First-principles data

Formula; Case; Functional; Remark; Result
elementary step MoOF4* + Si* → MoOF3* + SiF* on Mo(110); -; harmonic transition-state theory on r2SCAN+rVV10//rev-vdW-DF2; "the same calculation in rev-vdW-DF2 missed its lab check on barriers; the saddle is mainly another motion than the bond's breaking"; "log10(k_f/s⁻¹) at 200 °C, per site at unit coverages 7.2; log10(k_f/s⁻¹) at 300 °C, per site at unit coverages 8.2; log10(k_f/s⁻¹) at 400 °C, per site at unit coverages 8.9; log10 of the backward rate constant in site⁻¹ s⁻¹ at 300 °C and unit coverages 1.1"
reaction Ru(acac)* + O* → Ru* + CH3C(O)2CHC(CH3)O* on Ru(0001); acac: acetylacetonate; harmonic transition-state theory on rev-vdW-DF2; "this method missed its lab check on barriers; the saddle is only one stage's, and another may be higher; DFT didn't follow the whole path"; "log10(k_f/s⁻¹) at 200 °C, per site at unit coverages -6.1; log10(k_f/s⁻¹) at 300 °C, per site at unit coverages -3.1; log10(k_f/s⁻¹) at 400 °C, per site at unit coverages -1.0; log10 of the backward rate constant in site⁻¹ s⁻¹ at 300 °C and unit coverages 7.0"
the reaction cyclo[C(CHCH3)CHCHCHCH]* + O* → cyclo[C(CHCH2)CHCHCHCH]* + OH* on Ir(211); -; harmonic transition-state theory on r2SCAN+rVV10//rev-vdW-DF2; the same calculation in rev-vdW-DF2 missed its lab check on barriers; "log10(k_f/s⁻¹) at 200 °C, per site at unit coverages -0.9; log10(k_f/s⁻¹) at 300 °C, per site at unit coverages 1.5; log10(k_f/s⁻¹) at 400 °C, per site at unit coverages 3.3; log10 of the backward rate constant in site⁻¹ s⁻¹ at 300 °C and unit coverages -1.4"
bond scission of adsorbed CH3C(CH)O that gives CH3C(C)O* and H* on rhodium (111); -; harmonic transition-state theory on rev-vdW-DF2; this method missed its lab check on barriers; "lg(k_fwd/s⁻¹) at 200 °C 8.3; lg(k_fwd/s⁻¹) at 300 °C 9.1; lg(k_fwd/s⁻¹) at 400 °C 9.7; log10 of the backward rate constant in site⁻¹ s⁻¹ at 300 °C and unit coverages 8.3"